## process TiOI$_{2}$(g) + e⁻ → TiOI(g) + I⁺(g) + 2e⁻
r²SCAN-D4//ωB97X-D3(BJ) results
remark: not checked against measurements; includes a large, rough spin-orbit shift
thermochemical threshold energy at 0 K: 13.62 eV

## the gas-phase ion-pair formation e⁻ + SiMe(OH)3 → Si(OH)3⁺ + CH3⁻ + e⁻
r²SCAN-D4//ωB97X-D3(BJ) results
remark: not checked against measurements
thermochemical threshold energy at 0 K: 10.78 eV

## gas-phase dissociative electron attachment e⁻ + GeMe(CF3) → Ge(CF3)⁻ + CH3
PBE0-D3(BJ)//ωB97X-D3(BJ) results
remark: not checked against measurements
thermochemical threshold energy at 0 K: 0.98 eV

## gas-phase dissociative electron attachment e⁻ + SiH2(iPr) → SiH(iPr) + H⁻
ωB97M-V//ωB97X-D3(BJ) results
remark: not checked against measurements
thermochemical threshold energy at 0 K: 1.96 eV

## process SnBr$_{2}$I(g) + e⁻ → SnBrI(g) + Br⁺(g) + 2e⁻
PBE0-D3(BJ)//ωB97X-D3(BJ) results
remark: not checked against measurements
thermochemical threshold energy at 0 K: 13.37 eV

## electron-induced dipolar dissociation of gaseous SO$_{2}$Cl into Cl⁻ and SO$_{2}$⁺
ωB97M-V//ωB97X-D3(BJ) results
remark: not checked against measurements
thermochemical threshold energy at 0 K: 9.21 eV

## gas-phase dissociative ionization e⁻ + Si(OH)2(OMe) → Si(OH)(OMe) + OH⁺ + 2 e⁻
CCSD(T)//ωB97X-D3(BJ) results
remark: not checked against measurements
thermochemical threshold energy at 0 K: 16.30 eV

## gas-phase dissociative electron attachment e⁻ + SnMe3(CH2SiMe3) → SnMe3⁻ + CH2SiMe3
B2GP-PLYP-D3(BJ)//ωB97X-D3(BJ) results
remark: not checked against measurements
thermochemical threshold energy at 0 K: 1.47 eV